Simulation summary

DFT (r2SCAN) gives O1 Pt1 Sc2 Zr1 (P4/mmm, #123) a bulk modulus K of 154 GPa.
DFT (r2SCAN) predicts that Hf6PtSn (Pm-3) has a bulk modulus K of 129 GPa.
DFT (r2SCAN) predicts that Cu4 Ge2 Mg3 (P-62m, #189) has a bulk modulus K of 91 GPa.
r2SCAN+rVV10 gives Sr3AgN (Pm-3m) a bulk modulus K of 42 GPa.
r2SCAN+rVV10 gives Y5SnTe4 (I4/m) a bulk modulus K of 65 GPa.
DFT (r2SCAN) predicts that Eu1 H6 Ir1 Li1 (F-43m, #216) has a bulk modulus K of 43 GPa.
DFT (r2SCAN) gives Cu4 In2 La3 (C2/m, #12) a bulk modulus K of 66 GPa.
DFT (r2SCAN) gives C3 Nb2 Ta2 (C2/m, #12) a bulk modulus K of 267 GPa.
r2SCAN+U gives O5 P1 Sn1 V1 (P-1, #2) a bulk modulus K of 81 GPa.
DFT (r2SCAN) gives Pd1 Se1 Y2 (Cmcm, #63) a bulk modulus K of 84 GPa.
DFT (r2SCAN) gives potassium cyanide (R3m, #160) a bulk modulus K of 21 GPa. In the lab, KCN (cubic, Fm-3m) shows a bulk modulus of 14.3 GPa (single crystal, 298 K, derived from single-crystal elastic constants).
r2SCAN+rVV10 gives GeAsTe3 (P-31m) a bulk modulus K of 28 GPa.
DFT (r2SCAN) gives ThMn12-type ZrFe12 a bulk modulus K of 159 GPa.
r2SCAN+rVV10 gives In1 Se1 Y2 (R-3m, #166) a bulk modulus K of 69 GPa.
DFT (r2SCAN) gives Fe3 V2 Zn1 (P4/mmm, #123) a bulk modulus K of 131 GPa.
r2SCAN+rVV10 gives Bi1 In1 Sn2 Te4 (I-4m2, #119) a bulk modulus K of 46 GPa.
DFT (r2SCAN) gives Ba2 Ga1 Sn4 Zn3 (P-4m2, #115) a bulk modulus K of 50 GPa.
DFT (r2SCAN) predicts that BaAu2F8 (I422) has a bulk modulus K of 27 GPa.
DFT (r2SCAN) gives HfRh4In3 (I4/mmm) a bulk modulus K of 178 GPa.
DFT (r2SCAN) gives antiperovskite Ca3PbO a bulk modulus K of 58 GPa.
DFT (r2SCAN) gives Ag4 Ca3 Sr1 (P4/mmm, #123) a bulk modulus K of 37 GPa.
r2SCAN+rVV10 predicts that Mo1 S2 Se2 W1 (P-6m2, #187) has a bulk modulus K of 55 GPa.
DFT (r2SCAN) predicts that Ge1 S2 V1 (P63/mmc, #194) has a bulk modulus K of 83 GPa.
DFT (r2SCAN) predicts that Co3 Ga2 Mo1 (P4/mmm, #123) has a bulk modulus K of 173 GPa.
DFT (r2SCAN) gives Au2 Ca1 F8 (P4/mcc, #124) a bulk modulus K of 22 GPa.
DFT (r2SCAN) gives La5 Sn2 Zn1 (I4/mcm, #140) a bulk modulus K of 41 GPa.
r2SCAN+U gives La1 Mn1 O4 Sr1 (Cmcm, #63) a bulk modulus K of 146 GPa.
DFT (r2SCAN) gives C14 Laves phase EuMg2 a bulk modulus K of 29 GPa.
DFT (r2SCAN) gives Ca1 Pt2 Zn3 (P6/mmm, #191) a bulk modulus K of 114 GPa.
DFT (r2SCAN) predicts that olivine LiInGeO4 has a bulk modulus K of 104 GPa.
DFT (r2SCAN) gives ruthenium monosilicide (Pnma, #62) a bulk modulus K of 238 GPa.
DFT (r2SCAN) predicts that SrAuAs (P63/mmc) has a bulk modulus K of 63 GPa.